DFT results

Calculations on CuCrF6 in R-3 (element: Cu) with r²SCAN+U+V (U and V by linear response) yield a largest atomic magnetic moment from r²SCAN+U+V of 2.37 Bohr magnetons. Calculations on hexagonal cesium vanadium trichloride in P6_3/mmc (element: V) with r²SCAN+U+V (U and V by linear response) yield a largest atomic magnetic moment from r²SCAN+U+V of 2.53 Bohr magnetons. Calculations on Li2Mg2V3F12 in P-31m (element: V) with r²SCAN+U+V (U and V by linear response) yield a largest atomic magnetic moment from r²SCAN+U+V of 2.32 Bohr magnetons. With r²SCAN+U+V (U and V by linear response), we obtain for Ba2MnIF5 in Immm (element: Mn) a largest atomic magnetic moment from r²SCAN+U+V of 4.28 Bohr magnetons. Calculations on monoclinic CuMn2F6 in P2_1/c (element: Mn) with r²SCAN+U+V (U and V by linear response) yield a largest atomic magnetic moment from r²SCAN+U+V of 4.18 Bohr magnetons.